| formula | case | theory | longest rhodium-carbon bond length in the adsorbate [Å] |
|---|---|---|---|
| Rh(acac)(cod) adsorbed on Rh(211) precovered with 7.3 CO per nm² | 1.78 nm² cell, acac: acetylacetonate, cod: 1,5-cyclooctadiene | rev-vdW-DF2 | 2.18 |